Simulation summary

YCo2Sb2 (space group I4/mmm, #139) / r2SCAN meta-GGA / volume: 19 Å3/atom
Y3Ru2Tl (space group P4/mmm, #123) / r2SCAN meta-GGA / volume: 22 Å3/atom
SnAsI5 (space group P-1, #2) / r2SCAN+rVV10 / volume: 39 Å3/atom
CuZnMnSnSe4 (space group I-4, #82) / r2SCAN+rVV10 / volume: 25 Å3/atom
Fr2PuO3 (space group Cmc2_1, #36) / r2SCAN+rVV10 / volume: 24 Å3/atom
Ca3ZnGa3Ge2 (space group P-62m) / r2SCAN meta-GGA / volume: 21 Å3/atom
Rb4PaU3S12 (space group Im-3m, #229) / r2SCAN+rVV10 / volume: 28 Å3/atom
Mg8Ag2Ga (space group Immm) / r2SCAN meta-GGA / volume: 20 Å3/atom